- ScAlSi (P-62m): r2SCAN density of states at the Fermi level 0.38 per eV per atom
- As2 Ca1 La1 Rh5 (P4/mmm): r2SCAN density of states at the Fermi level 0.42 per eV per atom
- Ag1 Pt12 Rh5 (C2/m): r2SCAN density of states at the Fermi level 1.20 per eV per atom
- Ge3 Rh6 Si1 Sr1 (P$\bar{6}$m2): r2SCAN density of states at the Fermi level 0.39 per eV per atom